Calculated properties

| Formula | Space group | Theory | Remark | Result |
|---|---|---|---|---|
| Ge4SnSe2Te3 | R3m | PET-OMAD-S (machine-learned potential) | - | lowest optical phonon at the zone centre (negative if imaginary) 18.86 cm⁻¹ |
| LuFeNS | P4/mmm | OFR2 | not the ground state | density of states within about 0.2 eV of the Fermi level 0.816 states/eV per atom; mean Fermi velocity 2.765 10⁵ m/s; spin polarisation near the Fermi level -62.18 %; largest spin moment on one atom 2.960 μB |